1. the reaction CH2CH2OH* → CHCH2OH* + H* on Ir(111): rev-vdW-DF2 transition-state C–H bond length for the bond being broken 1.47 Å, imaginary frequency of the transition state (magnitude, rigid slab) 663 cm^-1, net Bader charge of the adsorbate at the transition state -0.08 e, ZPE correction to the forward barrier -0.14 eV
2. reaction Ru(dmpd)2* → Ru(CH3C(CH)CHC(CH2)CH3)(dmpd)* + H* on Ru(0001) precovered with 3.8 NH per nm², 1.59 nm² cell, dmpd: 2,4-dimethylpentadienyl: rev-vdW-DF2 (remark: the barrier may be too low, as DFT didn't follow the whole path) transition-state C–H bond length for the bond being broken 1.41 Å, imaginary frequency of the transition state (magnitude, rigid slab) 209 cm^-1, net Bader charge of the adsorbate at the transition state -0.52 e, ZPE correction to the forward barrier -0.23 eV
3. the reaction CH3NCH2* → CH3NCH* + H* on Mo(111): rev-vdW-DF2 transition-state C–H bond length for the bond being broken 1.62 Å, imaginary frequency of the transition state (magnitude, rigid slab) 991 cm^-1, net Bader charge of the adsorbate at the transition state -0.92 e, ZPE correction to the forward barrier -0.15 eV
4. cyclo[C(CH$_{2}$CH$_{3}$)CH$_{2}$CH$_{2}$CH$_{2}$CH]* → cyclo[C(CH$_{2}$CH$_{3}$)CH$_{2}$CH$_{2}$CHCH]* + H* on Rh(111): rev-vdW-DF2 transition-state C–H bond length for the bond being broken 1.48 Å, imaginary frequency of the transition state (magnitude, rigid slab) 869 cm^-1, net Bader charge of the adsorbate at the transition state -0.05 e, ZPE correction to the forward barrier -0.14 eV